crystal, system, method, remark, "O K-edge XANES onset shift (same atom, with defect minus without) [eV]", defect-induced shift of the same atom's O K-edge absorption centroid [eV]
amorphous InGaZnO_x (In/Ga/Zn molar ratio 4/1/1), "O atom (neighbours Ga at 1.83 Å (which has 4 O), In at 2.06 Å (5 O), In at 2.11 Å (5 O); 2.66 Å from the defect) at an O vacancy (charge +2; the missing O was bonded to 2 In and 1 Ga; nearest metals In at 2.3 Å, Ga at 2.6 Å, In at 2.8 Å, Zn at 3.0 Å and In at 3.8 Å)", r²SCAN with a full core hole, such values missed their lab check; a learned potential made the glass, -0.14, -0.18